[rev-vdW-DF2] Bi₂S₂Se (space group R3m, rhombohedral): B_0 = 36 GPa
[PBEsol] IrRh4 (space group I4/m): B_0 = 315 GPa
[PET-MAD-S 1.6 (machine-learned potential)] Ba₃GeAlSn₂ (space group Imm2, orthorhombic): B_0 = 34 GPa
[PBEsol] GeSi4C5 (space group P3m1): B_0 = 215 GPa
[MACE-MPA-0 (machine-learned potential)] Ir₂Ca₃O₆ (space group R-3c, rhombohedral): B_0 = 84 GPa
[MACE-MPA-0 (machine-learned potential)] Bi₃O₄Cl (space group P4/mmm, tetragonal): B_0 = 66 GPa
[PBEsol] B2 InPd: B_0 = 137 GPa
[PBEsol] Hf3PO (space group Cmcm), on the lattice of Hf3PN: B_0 = 185 GPa